Formula  Symmetry  Case  Theory  Remark  Result
InSb-IV  Cmcm  -  PBEsol+D3(BJ)  -  density of states within about 0.4 eV of the Fermi level 0.379 states/eV per atom
CuFeNi$_4$S$_8$  F$\bar{4}$3m  +2% uniaxial strain parallel to [111]  WC  -  density of states within about 0.4 eV of the Fermi level 0.575 states/eV per atom
Pt$_3$SSe$_7$Zr  P3m1  keeping the TiPt$_3$SSe$_7$ lattice  r²SCAN+D3(BJ)-ATM  -  density of states within about 0.4 eV of the Fermi level 0.167 states/eV per atom
AsGa$_6$N$_3$P$_2$  P3m1  +2.4% biaxial strain parallel to (0001), zero out-of-plane strain  DFT (r2SCAN)  -  density of states within about 0.4 eV of the Fermi level 0.055 states/eV per atom; energy relative to the unstrained cell 13.79 meV/atom; mean in-plane stress, positive in tension 5.491 GPa
Cd$_3$O$_8$Sn$_5$  Fmm2  -  rev-vdW-DF2  -  density of states within about 0.4 eV of the Fermi level 0.153 states/eV per atom
HfN$_6$Ta$_5$  P$\bar{6}$m2  -  DFT (PBEsol)  -  density of states within about 0.4 eV of the Fermi level 0.209 states/eV per atom
MnS$_8$Ta$_4$  P6$_3$/mmc  under biaxial strain of +2.4% in the (0001) plane  DFT (PBE)  doubtful  density of states within about 0.4 eV of the Fermi level 0.360 states/eV per atom; spin polarisation near the Fermi level 20.57 %
Ba$_2$Cs  P6$_3$/mmc  keeping the CsK$_2$ lattice  DFT (LDA)  -  density of states within about 0.4 eV of the Fermi level 1.548 states/eV per atom
FeO$_3$SSc$_2$  P$\bar{6}$m2  magnetic ordering: ferromagnetic  DFT (PBEsol)  -  density of states within about 0.4 eV of the Fermi level 0.281 states/eV per atom; spin polarisation near the Fermi level -75.42 %; largest spin moment on one atom 3.110 μB
O$_3$RuSr  Pnma  under biaxial strain of +2.4% in the (100) plane  WC  -  density of states within about 0.4 eV of the Fermi level 0.851 states/eV per atom
MoPt$_4$Si$_6$Zr  Pm  +1.5% uniaxial strain parallel to [001]  WC  -  density of states within about 0.4 eV of the Fermi level 0.287 states/eV per atom
Al$_2$CuRu  P4mm  -  revTPSS  -  density of states within about 0.4 eV of the Fermi level 0.320 states/eV per atom